Task: estimate the RPBE//rev-vdW-DF2 result for the reaction Mo((CH3)3CN)2(N(CH3)2)2(g) + 2/3 Si3H8(g) → MoSi2(s) + 2 (CH3)3CNH2(g) + 2 CH3NCH2(g) + 5/3 H2(g) (remark: this method missed its lab check, putting depositions too far uphill).
Answer: ΔEel for the reaction -1.23 eV, Gibbs reaction energy at 200 °C, all gases at 1 bar each -3.69 eV, Gibbs reaction energy at 300 °C, all gases at 1 bar each -4.19 eV and Gibbs reaction energy at 400 °C, all gases at 1 bar each -4.69 eV

Q: What does rev-vdW-DF2 give for the reaction Ru(tmm)(CO)3(g) + 4 O3(g) → Ru(s) + 5 CO2(g) + 2 CO(g) + 3 H2O(g) (tmm: trimethylenemethane) (remark: this method missed its lab check, putting depositions too far uphill)?
A: The ΔEel for the reaction is -29.21 eV, the Gibbs reaction energy at 200 °C, all gases at 1 bar each is -32.39 eV, the Gibbs reaction energy at 300 °C, all gases at 1 bar each is -33.07 eV and the Gibbs reaction energy at 400 °C, all gases at 1 bar each is -33.74 eV.